With GGA-PBEsol, we obtain for ThCr2Si2-type SrPd2Sb2 (space group I4/mmm) an a-axis length of 4.614 Å, a c lattice constant of 10.89 Å, a ρ_calc of 7.796 g/cm^3, a mean NN distance of 2.826 Å, a shortest Sr nearest-neighbour distance of 3.565 Å and a maximum distance from Sr to its first-shell neighbors of 4.007 Å. When it is measured, a = 4.588, c = 10.737 Å (high-temperature form, ThCr2Si2 type).